Calculated properties

Crystal & Space group & System & Functional & Remark & Result \\
\hline
Ba2AgAu4Sb3 & P-4m2 & - & MVS & - & near-Fermi-level density of states (DOS, window half-width ≈ 0.2 eV) 0.254 states/eV per atom \\
Al2Y3 & P4/mmm & at 6 GPa & hybrid DFT (HSE06) & - & near-Fermi-level density of states (DOS, window half-width ≈ 0.2 eV) 0.426 states/eV per atom \\
Be4FePb & F-43m & - & AM05 & - & near-Fermi-level density of states (DOS, window half-width ≈ 0.2 eV) 0.185 states/eV per atom; arithmetic mean of the Voigt and Reuss shear moduli 38.47 GPa; Hill-averaged Young's modulus 105.1 GPa; elastic constant C11 244.8 GPa; elastic constant C12 73.65 GPa; elastic constant C44 21.02 GPa \\
MnAlB & C2/m & +2.4% biaxial strain in the (001) plane & AM05 & - & near-Fermi-level density of states (DOS, window half-width ≈ 0.2 eV) 0.288 states/eV per atom \\
TiSnPtSe6 & P3m1 & +2% uniaxial strain along [1-100], other dimensions held & DFT-LDA & - & near-Fermi-level density of states (DOS, window half-width ≈ 0.2 eV) 0.238 states/eV per atom; E_strained − E_unstrained 3.604 meV atom⁻¹; uniaxial stress (+ tensile, − compressive) 2.534 GPa \\
Au2AgCu2Zn2 & C2/m & - & hybrid DFT (HSE06) & - & near-Fermi-level density of states (DOS, window half-width ≈ 0.2 eV) 0.240 states/eV per atom \\
Cr8Ir & I4/mmm & +1.5% uniaxial strain along [001] & AM05 & - & near-Fermi-level density of states (DOS, window half-width ≈ 0.2 eV) 1.074 states/eV per atom \\
Cu4Al3Sn3 & P3m1 & - & DFT (r2SCAN) & doubtful & near-Fermi-level density of states (DOS, window half-width ≈ 0.2 eV) 0.255 states/eV per atom \\
Np2Ni2In & P4/mbm & under uniaxial strain of +1.2% in the [110] direction & DFT (r2SCAN) & not the ground state & near-Fermi-level density of states (DOS, window half-width ≈ 0.2 eV) 0.945 states/eV per atom; spin polarization around the Fermi energy 41.27 %; largest local magnetic moment (spin contribution) 3.707 Bohr magnetons \\
Pd6SbTe2 & I4mm & -0.5% (001) biaxial strain & r²SCAN+rVV10 & - & near-Fermi-level density of states (DOS, window half-width ≈ 0.2 eV) 0.531 states/eV per atom; E_strained − E_unstrained 0.581 meV atom⁻¹; average in-plane normal stress (+ tensile, − compressive) -0.519 GPa \\
PtC & R-3m & - & r²SCAN+rVV10 & - & near-Fermi-level density of states (DOS, window half-width ≈ 0.2 eV) 0.388 states/eV per atom; mean Fermi velocity ⟨v_F⟩ 7.315 10⁵ m/s \\
Hf3S2Se2Te2 & P3m1 & - & MS2 & - & near-Fermi-level density of states (DOS, window half-width ≈ 0.2 eV) 0.215 states/eV per atom \\
CaLi & Pm-3m & - & DFT-LDA & - & near-Fermi-level density of states (DOS, window half-width ≈ 0.2 eV) 1.004 states/eV per atom; mean Fermi velocity ⟨v_F⟩ 4.754 10⁵ m/s \\
Ga2Bi2S5 & P-3m1 & with the lattice vectors of Ga2Bi2Se5 & r²SCAN+rVV10 & doubtful & near-Fermi-level density of states (DOS, window half-width ≈ 0.2 eV) 0.157 states/eV per atom \\
SnSe & P63/mmc & - & hybrid DFT (HSE06) & - & near-Fermi-level density of states (DOS, window half-width ≈ 0.2 eV) 0.118 states/eV per atom \\
AlFeNi2C & P4/mmm & - & optB86b-vdW & - & near-Fermi-level density of states (DOS, window half-width ≈ 0.2 eV) 0.507 states/eV per atom; spin polarization around the Fermi energy 41.00 %; largest local magnetic moment (spin contribution) 1.086 Bohr magnetons \\